Q: What does HSE06 on r²SCAN geometries give for the perfect 0° (screw) dislocation in silicon (space group Fd-3m) (Burgers vector 1/2⟨110⟩, line along ⟨110⟩, core structure: shuffle set, in the middle of a six-membered ring, dipole array with cores 19 Å apart) (remark: the same calculation in r2SCAN missed its lab check; the lowest core is split in two, so its energy depends on the cell)?
A: The excess core energy per unit length over the most stable r2SCAN core structure is 0.254 eV/Å.